Computed values

When the (010) face of RbHS (rubidium hydrogen sulfide) [No. 11] (film thickness 5.0 Å) is calculated with GGA-PBEsol, the calculated energy gap is 3.06 eV.

We ran r²SCAN on the (010) surface of ZrO2 [C2/m] (10.4 Å film) and found that its calculated energy gap is 3.80 eV. Experimentally, ZrO2 (phase not stated) has a band gap of 5.8 eV (gate oxide).

When AgClBr2 [No. 12] is calculated with r²SCAN, the calculated energy gap is 0.51 eV.

We ran GGA-PBEsol on Ag4Mg2Ca [No. 139] and found that its calculated energy gap is 0.00 eV.

When AuNb8 (110) [No. 139] (film thickness 20.5 Å) is calculated with HISS, the calculated energy gap is 0.00 eV.

We ran r²SCAN on ordered Ta0.5Nb1.5Ga [No. 38] and found that its calculated energy gap is 0.00 eV.

We ran LAK on Al2SSe2 [No. 8] and found that its calculated energy gap is 3.08 eV.

When V3SiC (110) [No. 63] (film thickness 11.5 Å) is calculated with LDA, the calculated energy gap is 0.00 eV.

We ran HISS on Ga2SiS (110) [No. 122] (film thickness 5.9 Å) and found that its calculated energy gap is 0.99 eV.

We ran HSEsol on NiCu3RuCoW2 [No. 12] and found that its calculated energy gap is 0.00 eV.

We ran HISS on Mg2Sr3 [No. 123] and found that its calculated energy gap is 0.00 eV.

When the (010) surface of BaAuSbTe3 [P21/m] (6.7 Å film) is calculated with HSE, the calculated energy gap is 1.12 eV.